Simulation summary

- fluorinated β-Ga2O3(010), θ(F) = 11.6 nm⁻², ligand transfer F* + Al(C2H5)3 → C2H5* + AlF(C2H5)2, which hands C2H5 to a top Ga atom (originally bonded to 3 F and 2 O), 1.37 nm² cell: r²SCAN+rVV10 (remark: the saddle may be that of another motion; the surface is metastable, as it has a lower form) zero-point correction to the transition-state energy (relative to the separated reactants) 0.02 eV
- Si-I, Au-F pair (Au_Si–F_i), charge 0, spin 1, about Cs symmetry, nucleus: Si with 4 Si at 2.36 Å, 3.72 Å from the atom with the most spin, mean of 2 alike: HSE06 (remark: the ground state is unsure; the isotropic part lacks core polarization) isotropic ²⁹Si hyperfine coupling a -8.27 MHz, axial ²⁹Si hyperfine coupling b (A∥ = a + 2b) -1.36 MHz